Computed values

At the transition-state theory on r²SCAN+rVV10 level, the reaction [C4H12NSi]* + Ru(acac)2(CO)2 → [C4H12NSi]Ru(acac)2(CO)* + CO (Ru(acac)2(CO)2 = bis(acetylacetonato)dicarbonylruthenium) at a full inhibitor layer of bis(dimethylamino)dimethylsilane (bound by SiMe2(NMe2)2 + H* → SiC4H12N* + C2H7N; 2.1 per nm²), less one molecule per cell, on amorphous SiO<sub>2</sub> surface bearing 4.1 OH groups per nm² (1.45 nm² cell, gas at 10 Pa) (remark: not checked against measurements; one patch of a glass that a learned potential made; the reference layer relaxed to a lower form; the slab has a lower form; with estimated vibrations) shows a log10(r<sub>net</sub> / s⁻¹) per site at 150 °C, competing reactions neglected of -19.3, a log10(r<sub>net</sub> / s⁻¹) per site at 250 °C, competing reactions neglected of -16.2 and a log10(r<sub>net</sub> / s⁻¹) per site at 350 °C, competing reactions neglected of -14.1. According to DFT (r2SCAN), wurtzite Al0.67Sc0.33N with P on 2.08% of the anion sites (stress-free, one quasi-random Al32Sc16PN47 cell) (remark: the same calculation in r2SCAN+rVV10 missed its lab check) has an electronic dielectric constant in the basal plane of 5.05 and an ε<sub>zz</sub>^∞ (z ∥ c) of 5.33. At the rev-vdW-DF2 level, an adlayer of atomic Si on Si-terminated PtSi(011) (axes b < a < c) (1.58 nm² cell) (remark: not checked against measurements; at best metastable in rev-vdW-DF2; lies above a mixture of thinner and denser layers in rev-vdW-DF2) shows a mean energy of formation per adsorbate from SiH<sub>4</sub>(g) and H<sub>2</sub>(g) at 15.2 per nm² of -0.09 eV. According to RPBE, an O vacancy close to the interface of polar 4H-SiC surfaces with nitrided SiO<sub>2</sub> (0.4 Å into the amorphous SiO2 from interface 1, the Si face, (0001), of 4H-SiC against nitrided SiO2, total charge 0, reaction: Si-Si + H2 → Si-H + H-Si) (remark: one path at one site in one model; may include a change elsewhere in the stack; not checked against measurements) has an activation barrier in the forward direction of 2.03 eV, an E<sub>a</sub>,rev of 1.94 eV and a ΔE<sub>rxn</sub> of 0.09 eV.